According to HSE06-D3(BJ)//r2SCAN+rVV10, the etch step (*O)3SiF + HF(g) + H2O(g) → (*O)2SiF2 + *OH + H2O(g) (HF breaking the Si-O back bond, with H2O as the proton's relay) on α-quartz SiO2(10-10) with 7.6 vicinal silanols per nm² (1.31 nm² cell) (remark: not checked against measurements; the reference surface relaxed to a lower form) has a combined adsorption energy of the two reactant molecules before reaction (negative = exothermic) of -1.35 eV, an overall reaction energy, separated reactants to separated products of 0.22 eV, a best-site net reaction energy including product desorption, relative to the separated reactants of -0.27 eV and a reaction energy from the separated reactants to the adsorbed products, before desorption of -0.24 eV.